Crystal & Space group & Functional & Result \\
\hline
Tl2IF5 & P-1 & r2SCAN+rVV10 & valence band DOS mass 2.0 m_0; hole effective density of states (Nv) at 300 K 7.3e+19 per cm³; energy separation between the two highest valence bands 0.70 eV \\
Ti3MoIr & Cmcm & r2SCAN & cell volume per atom 15.6 Å3/atom \\
RaRuCl6 & C2/c & r2SCAN+rVV10 & distance to the convex hull 0.0 meV/atom; cohesive energy per atom 3.66 eV per atom; density 4.01 g/cc; DFT+SOC formation energy -1.628 eV per atom \\
Cs5KF6 & C2/m & HSE06 & computed Eg (direct) 7.35 eV; computed band gap including spin-orbit coupling 7.30 eV \\
KTaS5 & P21/c & r2SCAN & average electron effective mass 2.50 m_0 \\
Mg2Pd3Cu3 & Pmmm & r2SCAN & bare Drude plasma energy 5.56 eV; smallest principal Drude plasma energy ħω_p 5.35 eV; plasmonic figure of merit −ε′/ε″ at 633 nm 0.52; absorptance averaged over the solar spectrum in the opaque limit 32 %; T_vis of a 10 nm film 26 %; width of the hyperbolic region 0.00 eV \\
Li2SrThF8 & I-4 & r2SCAN & C16 10.8 GPa \\
Eu3Ga2P4 & C2/c & HSE06 & computed band gap 0.81 eV \\
RuIrGaAl & Pmmm & r2SCAN & computed band gap including spin-orbit coupling 0.00 eV \\
KTl2ZnF5 & Immm & r2SCAN & distance to the convex hull 46 meV/atom; cohesive energy per atom 3.57 eV per atom; density 6.38 g/cc; DFT+SOC formation energy -2.324 eV per atom \\
Bi6CdO4(PO4)4 & P-1 & r2SCAN & NN P–O separation 1.54 Å; NN Bi–O separation 2.10 Å; NN Cd–O separation 2.29 Å \\
Tl2ErF5 & Immm & r2SCAN & hole effective mass along the c axis 1.1 m_0; mh* along a 2.5 m_0; hole effective mass along the b axis 5.8 m_0 \\